Calculated properties

(112̄0)-oriented FeCoNi₃ surface in R3m, rhombohedral, 6.1 Å film
functional: r2SCAN
γ_surf: 2.41 J/m^2

Ga7P5Sb2 in Cm, In substituting for Ga (site 3 of 7), 1 in 21
functional: r2SCAN
substitutional energy: 0.10 eV